{"formula": "Ti2VMoC4", "sg": "R3m", "case": "tungsten substitutional on vanadium, 1 in 4", "xc": "r²SCAN", "substitution energy [eV]": 0.89}
{"formula": "VNi5In", "sg": "P4/mmm", "case": "zinc substitutional on nickel (10-fold site), 1 in 20", "xc": "GGA-PBEsol", "substitution energy [eV]": 0.48}
{"formula": "Ba2Pt8As", "sg": "Cm", "case": "strontium substitutional on barium, 1 in 6", "xc": "rev-vdW-DF2", "remark": "doubtful: it includes the strain energy of another functional's geometry", "substitution energy [eV]": -0.16}
{"formula": "Hf3Zr2Se6Te4", "sg": "P3m1", "case": "tin substitutional on zirconium (site 1 of 2), 1 in 6", "xc": "r²SCAN", "remark": "doubtful: it includes the strain energy of another functional's geometry", "substitution energy [eV]": 3.59}
{"formula": "nickel trialuminide (NiAl3)", "sg": "Pnma", "case": "tin substitutional on nickel, 1 in 8", "xc": "PET-OMat-S (machine-learned potential)", "substitution energy [eV]": 3.69}
{"formula": "Rb2NbCl6", "sg": "Fm-3m", "case": "iodine substitutional on chlorine, 1 in 24", "xc": "r²SCAN", "substitution energy [eV]": 1.19}
{"formula": "Mn3Co7Pt2", "sg": "Pm", "case": "iron substitutional on cobalt (site 2 of 4), 1 in 14", "xc": "r²SCAN", "remark": "doubtful: it includes the strain energy of another functional's geometry", "substitution energy [eV]": 0.17}
{"formula": "HgZnTe2", "sg": "Pmn21", "case": "Sb substituting for Te (next to 3 Hg and 1 Zn), 1 in 16", "xc": "r²SCAN", "substitution energy [eV]": 1.11}
{"formula": "MgNiSn2", "sg": "Cmmm", "case": "Fe substituting for Ni, 1 in 9", "xc": "GGA-PBEsol", "substitution energy [eV]": 0.93}
{"formula": "TiPd5Sb", "sg": "P4/mmm", "case": "lead substitutional on antimony, 1 in 4", "xc": "PET-OMAD-S (machine-learned potential)", "substitution energy [eV]": 0.76}
{"formula": "IrO2", "sg": "P42/mnm", "case": "Mn substituting for Ir, 1 in 8", "xc": "LDA", "remark": "doubtful: it includes the strain energy of another functional's geometry", "substitution energy [eV]": -2.32}
{"formula": "HfZr2Pd", "sg": "P4/mmm", "case": "Ni substituting for Pd, 1 in 8", "xc": "GGA-PBEsol", "substitution energy [eV]": 0.76}
{"formula": "Sb2SSeTe", "case": "Pb substituting for Sb (site 4 of 6) in a sheet, 1 in 18", "xc": "HSE", "remark": "doubtful: the cells may differ in a second way, such as a distortion that only some of them made, so their differences needn't come from the stated change", "substitution energy [eV]": -0.75}
{"formula": "HfTaV2Ge2", "sg": "P4mm", "case": "scandium substitutional on hafnium, 1 in 4", "xc": "SevenNet-0 (machine-learned potential)", "substitution energy [eV]": -0.14}
{"formula": "Ni2SiO4", "sg": "Fd-3m", "case": "C substituting for Si, 1 in 4", "xc": "optPBE-vdW", "remark": "doubtful: it includes the strain energy of another functional's geometry", "substitution energy [eV]": 6.51}
{"formula": "Pt2Si3", "sg": "P63/mmc", "case": "Ni substituting for Pt, 1 in 16", "xc": "r2SCAN+rVV10", "substitution energy [eV]": 0.41}
{"formula": "SrTcO3", "sg": "C2/m", "case": "Bi substituting for Tc, 1 in 6", "xc": "TM", "remark": "doubtful: it includes the strain energy of another functional's geometry", "substitution energy [eV]": 3.14}
{"formula": "Ge3N4", "sg": "P31c", "case": "Mn substituting for Ge (site 2 of 2), 1 in 12", "xc": "LDA", "remark": "doubtful: it includes the strain energy of another functional's geometry", "substitution energy [eV]": 1.41}
{"formula": "D019 WIr3", "sg": "P63/mmc", "case": "zinc substitutional on iridium, 1 in 18", "xc": "vdW-DF3-opt1", "remark": "doubtful: it includes the strain energy of another functional's geometry", "substitution energy [eV]": 0.90}
{"formula": "Ga2AlN2P", "sg": "P63mc", "case": "carbon substitutional on phosphorus, 1 in 6", "xc": "GGA-PBEsol", "substitution energy [eV]": 0.33}
{"formula": "cubic dimagnesium silicide", "case": "platinum substitutional on magnesium, 1 in 16", "xc": "r²SCAN", "remark": "doubtful", "substitution energy [eV]": 0.12}
{"formula": "calcium selenate (CaSeO4)", "sg": "Cmce", "case": "sulfur substitutional on oxygen (site 1 of 3), 1 in 16", "xc": "GGA-PBEsol", "substitution energy [eV]": 2.67}
{"formula": "θ-tantalum mononitride", "sg": "P-6m2", "case": "molybdenum substitutional on tantalum, 1 in 18", "xc": "GGA-PBEsol", "substitution energy [eV]": 1.49}
{"formula": "MgCdGe2P4", "sg": "I-4", "case": "zinc substitutional on cadmium, 1 in 5", "xc": "r2SCAN+rVV10", "substitution energy [eV]": -0.30}
{"formula": "BaMgPdZn", "sg": "R3m", "case": "In substituting for Mg, 1 in 8", "xc": "r2SCAN+D3(BJ)", "substitution energy [eV]": -0.36}
{"formula": "Sc2PBi", "sg": "P63/mmc", "case": "antimony substitutional on bismuth, 1 in 8", "xc": "LDA", "remark": "doubtful: it includes the strain energy of another functional's geometry", "substitution energy [eV]": -0.45}
{"formula": "α-Ta2C", "sg": "P-3m1", "case": "Co substituting for Ta, 1 in 18", "xc": "PET-OMat-S (machine-learned potential)", "substitution energy [eV]": 2.02}
{"formula": "CsHf2Br9", "sg": "P2/c", "case": "selenium substitutional on bromine (site 2 of 5), 1 in 36", "xc": "SOGGA", "remark": "doubtful: it includes the strain energy of another functional's geometry", "substitution energy [eV]": 2.57}
{"formula": "NbRhNi4", "sg": "F-43m", "case": "cobalt substitutional on rhodium, 1 in 4", "xc": "r²SCAN", "remark": "doubtful: two programs disagree under PBEsol", "substitution energy [eV]": 0.27}
{"formula": "wolframite-type magnesium tungsten oxide", "case": "phosphorus substitutional on oxygen (next to 1 W), 1 in 16", "xc": "GGA-PBEsol", "substitution energy [eV]": 6.87}
{"formula": "hafnium tritelluride (HfTe3)", "sg": "P21/m", "case": "iodine substitutional on tellurium (site 1 of 3), 1 in 24", "xc": "rVV10", "substitution energy [eV]": -0.49}
{"formula": "TiZr2TaSe8", "sg": "C2/m", "case": "As substituting for Se (site 1 of 4), 1 in 16", "xc": "SevenNet-0 (machine-learned potential)", "remark": "doubtful: it includes the strain energy of another functional's geometry", "substitution energy [eV]": 0.99}